linear response in LDA predicts that Y2Ir2Ge [C2/c] has a Stoner factor (maximum value) of 0.40.